Relaxed structures from a DFT study of B on Al's site at the Al core of the 30° Shockley partial in AlAs (F-43m)

They can include metastable forms and reference structures, such as a clean host or a free molecule. Learned potentials proposed many of the starting structures, and made any amorphous part.

The defect in the perfect supercell (Al287As288B), relaxed in r2SCAN:
576
Lattice="20.8685 -19.675 0 20.8685 19.675 0 0 0 16.0646" pbc="T T T"
As 20.869 -17.216 -0.001
Al 23.188 -16.393 -0.001
As 16.232 -13.944 -0.001
As 23.193 -13.933 -0.001
Al 18.55 -13.12 -0.001
As 11.594 -10.661 0
As 18.553 -10.659 -0.001
Al 13.913 -9.84 0
Al 20.872 -9.837 -0.001
As 13.913 -7.379 0
As 20.877 -7.377 -0.001
Al 9.273 -6.56 0
Al 16.233 -6.558 0
As 9.274 -4.1 0
As 16.232 -4.098 0
As 23.19 -4.098 -0.001
As 30.146 -4.101 -0.002
As 37.098 -4.1 0
Al 4.636 -3.28 0
Al 11.593 -3.279 0
Al 18.55 -3.276 0
Al 25.509 -3.279 -0.001
As 4.637 -0.819 0
As 11.593 -0.819 0
As 18.548 -0.816 0
As 25.507 -0.82 0
As 39.415 -0.823 -0.001
Al -0.003 0 -0.002
Al 6.955 0.002 -0.001
Al 13.912 0.002 0
Al 20.868 0.002 0
Al 27.826 -0.003 -0.001
As 6.957 2.462 -0.001
As 13.911 2.462 0
As 20.867 2.462 0
As 27.826 2.456 0
Al 9.275 3.284 -0.002
Al 16.229 3.286 0.001
Al 23.187 3.28 0
As 9.277 5.744 -0.001
As 16.227 5.747 0
As 23.185 5.739 0.001
As 30.145 5.729 -0.001
Al 18.547 6.562 0
Al 25.505 6.557 0
Al 32.463 6.553 -0.001
As 11.594 9.021 0
As 18.545 9.021 0
As 25.504 9.017 0
Al 20.864 9.838 -0.001
Al 27.824 9.834 0
As 20.859 12.297 0
As 27.822 12.295 0
Al 23.18 13.116 0.001
As 23.185 15.576 0
Al 33.614 -6.553 1.931
Al 19.71 -16.396 2.007
As 19.712 -13.936 2.007
As 26.667 -13.935 2.007
Al 15.073 -13.121 2.007
Al 22.032 -13.115 2.006
As 15.074 -10.66 2.007
As 22.036 -10.655 2.006
As 28.987 -10.656 2.007
Al 10.434 -9.84 2.008
Al 17.393 -9.838 2.007
Al 24.357 -9.835 2.004
As 10.433 -7.38 2.009
As 17.395 -7.378 2.008
As 24.373 -7.375 1.999
As 31.306 -7.379 2.008
Al 12.753 -6.559 2.009
Al 19.714 -6.557 2.007
Al 26.701 -6.559 1.99
As 5.795 -4.1 2.008
As 12.753 -4.099 2.008
As 19.71 -4.097 2.008
As 26.672 -4.101 2.005
As 33.623 -4.101 2.008
Al 8.114 -3.28 2.008
Al 15.072 -3.278 2.008
Al 22.03 -3.278 2.008
Al 28.989 -3.282 2.007
Al 35.94 -3.281 2.007
As 1.156 -0.821 2.007
As 8.115 -0.819 2.007
As 15.071 -0.818 2.008
As 22.028 -0.818 2.009
As 28.988 -0.825 2.005
As 35.941 -0.823 2.007
Al 3.475 -0.001 2.007
Al 10.434 0.002 2.007
Al 17.389 0.005 2.009
Al 24.348 0 2.008
Al 31.316 -0.034 1.99
Al 38.258 -0.002 2.008
As 31.31 2.433 1.999
As 3.477 2.459 2.007
As 10.434 2.463 2.007
As 17.388 2.466 2.009
As 24.346 2.46 2.009
As 38.26 2.458 2.007
Al 5.796 3.28 2.008
Al 12.753 3.285 2.007
Al 19.707 3.283 2.009
Al 26.666 3.277 2.008
Al 33.623 3.269 2.004
As 12.751 5.746 2.006
As 19.706 5.742 2.009
As 26.665 5.737 2.009
As 33.623 5.73 2.006
Al 8.117 6.56 2.008
Al 15.059 6.594 1.992
Al 22.025 6.56 2.009
Al 28.986 6.552 2.007
As 22.023 9.019 2.009
As 28.984 9.013 2.009
As 15.045 9.067 1.973
Al 10.436 9.839 2.007
Al 17.374 9.849 2
Al 24.343 9.837 2.009
As 17.335 12.306 1.972
As 24.34 12.296 2.009
Al 19.672 13.117 1.992
Al 26.661 13.114 2.009
As 19.702 15.575 2.006
Al 22.023 16.394 2.007
As 20.869 -17.216 4.016
Al 23.188 -16.396 4.016
As 16.234 -13.937 4.015
As 23.189 -13.936 4.016
Al 18.553 -13.116 4.015
Al 25.507 -13.116 4.016
As 11.595 -10.661 4.015
As 18.555 -10.656 4.015
As 25.509 -10.656 4.015
Al 13.914 -9.84 4.016
Al 20.874 -9.836 4.014
Al 27.828 -9.837 4.015
As 13.915 -7.379 4.016
As 20.881 -7.376 4.013
As 27.832 -7.378 4.014
Al 9.272 -6.561 4.017
Al 16.235 -6.558 4.016
Al 23.203 -6.558 4.009
Al 30.149 -6.558 4.016
As 9.273 -4.1 4.016
As 16.232 -4.098 4.016
As 23.192 -4.099 4.014
As 30.146 -4.1 4.016
As 37.097 -4.099 4.016
Al 4.633 -3.281 4.016
Al 11.593 -3.279 4.016
Al 18.551 -3.275 4.017
Al 25.511 -3.282 4.014
Al 32.464 -3.285 4.016
As 4.635 -0.821 4.015
As 11.593 -0.818 4.016
As 18.549 -0.814 4.018
As 25.51 -0.822 4.015
As 32.466 -0.827 4.014
As 39.418 -0.82 4.016
Al -0.001 0 4.016
Al 6.954 -0.001 4.016
Al 13.911 0.004 4.016
Al 20.869 0.003 4.017
Al 27.83 -0.003 4.014
Al 34.783 -0.003 4.015
As 6.955 2.459 4.016
As 13.911 2.464 4.016
As 20.867 2.463 4.018
As 27.828 2.456 4.015
As 34.783 2.456 4.015
Al 9.274 3.28 4.016
Al 16.225 3.297 4.012
Al 23.187 3.28 4.017
Al 30.15 3.265 4.01
Al 37.101 3.278 4.015
As 9.274 5.739 4.016
As 23.184 5.74 4.018
As 30.147 5.727 4.013
As 16.218 5.763 4.005
Al 11.591 6.561 4.016
Al 18.541 6.568 4.013
Al 25.505 6.557 4.017
Al 32.464 6.553 4.014
As 11.593 9.02 4.016
As 18.535 9.028 4.01
As 25.502 9.017 4.018
Al 20.857 9.842 4.013
Al 27.823 9.833 4.017
Al 13.907 9.851 4.007
As 13.898 12.307 3.976
As 20.841 12.301 4.005
As 27.82 12.294 4.018
Al 16.217 13.117 4.007
Al 23.168 13.116 4.012
As 23.182 15.575 4.015
Al 18.546 16.396 4.016
Al 19.71 -16.395 6.024
As 19.711 -13.936 6.024
As 26.665 -13.937 6.024
Al 15.074 -13.118 6.024
Al 22.03 -13.116 6.024
As 15.075 -10.658 6.024
As 22.031 -10.656 6.024
As 28.985 -10.658 6.024
Al 10.435 -9.842 6.024
Al 17.395 -9.837 6.024
Al 24.351 -9.837 6.024
As 10.434 -7.381 6.024
As 17.399 -7.377 6.024
As 24.353 -7.378 6.024
As 31.307 -7.379 6.024
Al 12.754 -6.559 6.024
Al 19.72 -6.557 6.024
Al 26.672 -6.559 6.024
Al 33.623 -6.559 6.024
As 5.793 -4.101 6.024
As 12.753 -4.099 6.024
As 19.712 -4.097 6.024
As 26.668 -4.1 6.024
As 33.624 -4.102 6.024
Al 8.112 -3.281 6.024
Al 15.072 -3.277 6.024
Al 22.032 -3.28 6.024
Al 28.986 -3.28 6.024
Al 35.941 -3.279 6.024
As 1.158 -0.82 6.024
As 8.114 -0.821 6.024
As 15.071 -0.816 6.024
As 22.03 -0.819 6.024
As 28.987 -0.822 6.024
As 35.941 -0.821 6.024
Al 3.477 -0.001 6.024
Al 10.432 0 6.024
Al 17.387 0.012 6.024
Al 24.351 -0.002 6.024
Al 31.306 -0.005 6.024
Al 38.259 0 6.024
As 3.478 2.459 6.024
As 10.433 2.46 6.024
As 17.382 2.476 6.024
As 24.349 2.458 6.024
As 31.307 2.453 6.024
As 38.26 2.459 6.024
Al 5.796 3.279 6.024
Al 12.751 3.283 6.024
Al 19.705 3.287 6.024
Al 26.669 3.276 6.024
Al 33.624 3.276 6.024
As 12.75 5.742 6.024
As 19.7 5.748 6.024
As 26.666 5.736 6.024
As 33.624 5.736 6.024
Al 28.988 6.548 6.024
Al 8.115 6.558 6.024
Al 15.065 6.572 6.024
Al 22.021 6.563 6.024
As 15.061 9.032 6.024
As 22.016 9.023 6.024
As 28.985 9.01 6.024
Al 10.434 9.837 6.024
Al 17.381 9.844 6.024
Al 24.338 9.838 6.024
As 17.373 12.302 6.024
As 24.328 12.297 6.024
Al 19.694 13.117 6.024
Al 26.653 13.114 6.024
As 19.705 15.576 6.024
Al 22.023 16.395 6.024
As 20.869 -17.216 8.032
Al 23.188 -16.396 8.032
As 16.234 -13.937 8.033
As 23.189 -13.936 8.032
Al 18.553 -13.116 8.033
Al 25.507 -13.116 8.033
As 11.595 -10.661 8.033
As 18.555 -10.656 8.033
As 25.509 -10.656 8.033
Al 13.914 -9.84 8.032
Al 20.874 -9.836 8.034
Al 27.828 -9.837 8.033
As 13.915 -7.379 8.032
As 20.881 -7.376 8.035
As 27.832 -7.378 8.033
Al 9.272 -6.56 8.031
Al 16.235 -6.558 8.031
Al 23.203 -6.558 8.039
Al 30.149 -6.558 8.032
As 9.273 -4.1 8.032
As 16.232 -4.098 8.032
As 23.192 -4.099 8.034
As 30.146 -4.1 8.032
As 37.097 -4.099 8.033
Al 4.633 -3.281 8.033
Al 11.593 -3.279 8.032
Al 18.551 -3.275 8.031
Al 25.511 -3.282 8.034
Al 32.464 -3.285 8.032
As 4.635 -0.821 8.033
As 11.593 -0.818 8.032
As 18.549 -0.814 8.03
As 25.51 -0.822 8.034
As 32.466 -0.827 8.034
As 39.418 -0.82 8.032
Al -0.001 0 8.032
Al 6.954 -0.001 8.032
Al 13.911 0.004 8.032
Al 20.869 0.003 8.031
Al 27.83 -0.003 8.034
Al 34.783 -0.003 8.033
As 6.955 2.459 8.033
As 13.911 2.464 8.033
As 20.867 2.463 8.03
As 27.828 2.456 8.034
As 34.783 2.456 8.033
Al 9.274 3.28 8.033
Al 16.225 3.297 8.036
Al 23.187 3.28 8.031
Al 30.15 3.265 8.038
Al 37.101 3.278 8.033
As 9.274 5.739 8.032
As 23.184 5.74 8.03
As 30.147 5.727 8.035
As 16.218 5.763 8.043
Al 11.591 6.561 8.032
Al 18.541 6.568 8.035
Al 25.505 6.557 8.031
Al 32.464 6.553 8.034
As 11.593 9.02 8.033
As 18.535 9.028 8.038
As 25.502 9.017 8.03
Al 20.857 9.842 8.035
Al 27.823 9.833 8.031
Al 13.907 9.851 8.041
As 20.841 12.301 8.043
As 27.82 12.294 8.03
Al 16.217 13.117 8.041
Al 23.168 13.116 8.036
As 23.182 15.575 8.033
Al 18.546 16.396 8.032
As 13.898 12.307 8.071
Al 19.71 -16.396 10.041
As 19.712 -13.936 10.041
As 26.667 -13.935 10.041
Al 15.073 -13.121 10.041
Al 22.032 -13.115 10.041
As 15.074 -10.66 10.041
As 22.036 -10.655 10.042
As 28.987 -10.656 10.041
Al 10.434 -9.84 10.04
Al 17.393 -9.838 10.041
Al 24.357 -9.835 10.044
As 10.433 -7.38 10.039
As 17.395 -7.378 10.04
As 24.373 -7.375 10.049
As 31.306 -7.379 10.04
Al 12.753 -6.559 10.04
Al 19.714 -6.557 10.041
As 5.795 -4.1 10.04
As 12.753 -4.099 10.04
As 19.71 -4.097 10.04
As 26.672 -4.101 10.043
As 33.623 -4.101 10.04
Al 8.114 -3.279 10.04
Al 15.072 -3.278 10.04
Al 22.03 -3.278 10.04
Al 28.989 -3.282 10.041
Al 35.94 -3.281 10.041
As 1.156 -0.821 10.041
As 8.115 -0.819 10.041
As 15.071 -0.818 10.04
As 22.028 -0.818 10.039
As 28.988 -0.825 10.043
As 35.941 -0.823 10.041
Al 3.475 -0.001 10.041
Al 10.434 0.002 10.041
Al 17.389 0.005 10.039
Al 24.348 0 10.04
Al 38.258 -0.002 10.04
As 31.31 2.433 10.049
As 3.477 2.459 10.041
As 10.434 2.463 10.041
As 17.388 2.466 10.039
As 24.346 2.46 10.039
As 38.26 2.458 10.041
Al 5.796 3.28 10.04
Al 12.753 3.285 10.041
Al 19.707 3.283 10.039
Al 26.666 3.277 10.04
Al 33.623 3.269 10.044
As 12.751 5.746 10.041
As 19.706 5.743 10.039
As 26.665 5.737 10.04
As 33.623 5.73 10.042
Al 8.117 6.56 10.04
Al 22.025 6.56 10.039
Al 28.986 6.552 10.04
As 22.023 9.019 10.039
As 28.984 9.013 10.04
Al 10.436 9.839 10.041
Al 17.374 9.849 10.049
Al 24.343 9.837 10.04
As 24.34 12.296 10.039
Al 26.661 13.114 10.039
As 19.702 15.575 10.041
Al 22.023 16.394 10.041
Al 26.701 -6.559 10.058
Al 33.614 -6.553 10.117
Al 31.316 -0.033 10.058
Al 15.059 6.594 10.056
As 15.045 9.067 10.076
As 17.335 12.306 10.075
Al 19.671 13.117 10.056
As 20.869 -17.216 12.049
Al 23.188 -16.393 12.049
As 16.232 -13.944 12.049
As 23.193 -13.933 12.049
Al 18.55 -13.12 12.049
Al 25.513 -13.111 12.05
As 11.594 -10.661 12.048
As 18.553 -10.659 12.049
Al 13.913 -9.84 12.048
Al 20.872 -9.837 12.049
As 13.913 -7.379 12.048
As 20.877 -7.377 12.049
Al 9.273 -6.56 12.048
Al 16.233 -6.558 12.048
Al 23.198 -6.558 12.05
As 9.274 -4.1 12.048
As 16.232 -4.098 12.048
As 23.19 -4.098 12.048
As 30.146 -4.101 12.049
As 37.098 -4.1 12.048
Al 4.636 -3.28 12.048
Al 11.593 -3.279 12.048
Al 18.55 -3.276 12.048
Al 25.509 -3.279 12.049
As 4.637 -0.819 12.048
As 11.593 -0.819 12.048
As 18.548 -0.816 12.048
As 25.507 -0.82 12.048
As 39.415 -0.823 12.049
Al -0.003 0 12.05
Al 6.955 0.002 12.049
Al 13.912 0.002 12.048
Al 20.868 0.002 12.048
Al 27.826 -0.003 12.049
As 6.957 2.462 12.049
As 13.911 2.462 12.048
As 20.867 2.462 12.047
As 27.826 2.456 12.048
Al 9.275 3.284 12.049
Al 16.229 3.286 12.047
Al 23.187 3.28 12.048
Al 30.148 3.268 12.05
Al 37.097 3.27 12.05
As 9.277 5.744 12.049
As 16.227 5.747 12.048
As 23.185 5.739 12.047
As 30.145 5.73 12.048
Al 11.594 6.562 12.05
Al 18.547 6.562 12.048
Al 25.505 6.557 12.048
Al 32.463 6.553 12.049
As 11.594 9.021 12.048
As 18.545 9.021 12.048
As 25.504 9.017 12.048
Al 20.864 9.838 12.048
Al 27.824 9.834 12.048
As 20.859 12.297 12.048
As 27.822 12.295 12.048
Al 23.18 13.116 12.047
As 23.185 15.576 12.048
Al 18.547 16.394 12.05
As 25.521 -10.651 12.051
Al 27.842 -9.828 12.054
As 27.887 -7.371 12.07
Al 30.226 -6.552 12.083
Al 32.484 -3.359 12.083
As 32.477 -0.881 12.071
Al 34.778 -0.02 12.054
As 34.781 2.443 12.051
Al 13.882 9.904 12.098
Al 16.159 13.123 12.098
As 13.778 12.393 12.277
Al 19.701 -16.406 14.056
As 19.708 -13.944 14.056
As 26.684 -13.918 14.056
Al 15.072 -13.121 14.056
Al 22.028 -13.119 14.056
As 15.073 -10.66 14.056
As 22.033 -10.658 14.056
As 29.032 -10.612 14.056
Al 10.434 -9.84 14.056
Al 17.392 -9.839 14.056
Al 24.354 -9.836 14.056
Al 31.363 -9.772 14.056
As 10.433 -7.38 14.056
As 17.394 -7.378 14.056
As 24.363 -7.377 14.056
As 31.572 -7.283 14.056
Al 12.753 -6.559 14.056
Al 19.714 -6.557 14.056
Al 26.687 -6.559 14.056
B 33.621 -6.558 14.056
As 33.622 -4.385 14.056
As 5.795 -4.1 14.056
As 12.753 -4.099 14.056
As 19.71 -4.097 14.056
As 26.669 -4.1 14.056
Al 35.899 -3.358 14.056
Al 8.114 -3.28 14.056
Al 15.072 -3.278 14.056
Al 22.029 -3.278 14.056
Al 28.988 -3.282 14.056
As 35.914 -0.88 14.056
As 1.16 -0.817 14.056
As 8.115 -0.82 14.056
As 15.071 -0.818 14.056
As 22.027 -0.818 14.056
As 28.986 -0.823 14.056
Al 3.48 0.005 14.056
Al 10.434 0.001 14.056
Al 17.389 0.005 14.056
Al 24.347 0 14.056
Al 31.311 -0.021 14.056
Al 38.237 -0.031 14.056
As 31.307 2.442 14.056
As 38.249 2.436 14.056
As 3.485 2.467 14.056
As 10.434 2.461 14.056
As 17.387 2.466 14.056
As 24.346 2.46 14.056
Al 5.804 3.292 14.056
Al 12.752 3.281 14.056
Al 19.708 3.282 14.056
Al 26.666 3.277 14.056
Al 33.622 3.27 14.056
As 12.752 5.74 14.056
As 19.707 5.741 14.056
As 26.665 5.737 14.056
As 33.623 5.731 14.056
Al 8.137 6.591 14.056
Al 15.068 6.564 14.056
Al 22.026 6.559 14.056
Al 28.985 6.552 14.056
As 15.07 9.022 14.056
As 22.025 9.018 14.056
As 28.984 9.013 14.056
Al 17.387 9.841 14.056
Al 24.344 9.837 14.056
As 17.386 12.298 14.056
As 24.34 12.297 14.056
Al 19.704 13.119 14.056
Al 26.661 13.115 14.056
As 19.709 15.577 14.056
Al 22.027 16.398 14.056
As 13.778 12.392 15.836
As 27.887 -7.371 16.042
Al 30.226 -6.552 16.029
Al 32.484 -3.359 16.029
As 32.477 -0.881 16.042
Al 13.882 9.904 16.014
Al 16.159 13.123 16.014
Al 25.513 -13.111 16.063
As 25.521 -10.651 16.061
Al 27.842 -9.828 16.058
Al 23.198 -6.558 16.063
Al 34.778 -0.02 16.058
As 34.781 2.443 16.062
Al 30.147 3.268 16.063
Al 37.097 3.27 16.063
Al 11.594 6.562 16.063
Al 18.547 16.395 16.063
